First-principles data

restructured amorphous Si3N4 with fluorine and NH, one impact of a neutral 25 eV He atom, incident along the surface normal, on a trajectory passing 1.77 Å from the H atom 0.7 Å above the top and 1.30 Å from the N atom at the top, substrate at 0 K, depth measured down from the topmost host atom, negative above it by r2SCAN molecular dynamics (remark: one trajectory, not a mean; a learned potential made the glass) → E_kin of the projectile at 0.4 fs 24.99 eV, E_kin of the projectile at 2.2 fs 24.94 eV, E_kin of the projectile at 4.1 fs 24.54 eV, E_kin of the projectile at 6 fs 22.81 eV, E_kin of the projectile at 8.1 fs 19.40 eV, E_kin of the projectile at 10.3 fs 14.60 eV
silicon (111) terminated atop every surface silicon atom by hydrogen, with 5.2 hydrogen per nm² exchanged for chlorine, one impact of a neutral 25 eV Ar atom, normal impact, in-plane distance from the aim point 1.16 Å for Cl (height 2.0 Å) and 1.16 Å for Si (depth 0.1 Å), sample at 0 K, depths referenced to the topmost host atom, negative outward by r2SCAN molecular dynamics (remark: one trajectory, not a mean) → E_kin of the projectile at 1.2 fs 25.01 eV, E_kin of the projectile at 7.1 fs 24.94 eV, E_kin of the projectile at 13 fs 24.16 eV, E_kin of the projectile at 19 fs 20.35 eV, E_kin of the projectile at 24.1 fs 14.73 eV, E_kin of the projectile at 26.8 fs 12.75 eV
clean (-111) surface of monoclinic HfO2, one impact of a neutral 5 eV Cl atom, projectile launched perpendicular to the surface, aimed to miss oxygen 1.2 Å deep by 0.80 Å and hafnium 1.2 Å deep by 1.59 Å, 0 K substrate, depths taken from the highest host atom, negative above it by r2SCAN molecular dynamics (remark: the total energy wasn't well conserved; one trajectory, not a mean) → E_kin of the projectile at 83.7 fs 1.48 eV, E_kin of the projectile at 104.7 fs 1.62 eV, E_kin of the projectile at 146.4 fs 1.59 eV, E_kin of the projectile at 211.6 fs 1.18 eV, E_kin of the projectile at 322.6 fs 0.01 eV, E_kin of the projectile at 406.6 fs 0.34 eV
a-SiO2 bearing 4.1 Si–CH3 groups per nm², one impact of a neutral 25 eV Xe atom, incident along the normal, on a line that passes 0.98 Å from H 1.2 Å above the top and 1.54 Å from H 1.4 Å above the top, slab at 0 K, at the moment of the greatest force on the projectile by r2SCAN molecular dynamics (remark: the total energy wasn't well conserved; one trajectory, not a mean; a learned potential made the glass) → projectile kinetic energy 15.64 eV
pristine TiN(100), one impact of a neutral 50 eV Ar atom, incidence angle 0°, b = 0.63 Å from the topmost N and b = 1.49 Å from Ti 0.2 Å below the top, T_slab = 0 K, depth below the uppermost host atom, negative above by r2SCAN molecular dynamics (remark: one trajectory, not a mean) → E_kin of the projectile at 0.8 fs 50.03 eV, E_kin of the projectile at 5 fs 49.98 eV, E_kin of the projectile at 9.2 fs 49.54 eV, E_kin of the projectile at 13.4 fs 46.63 eV, E_kin of the projectile at 17.9 fs 36.50 eV, E_kin of the projectile at 23.3 fs 20.85 eV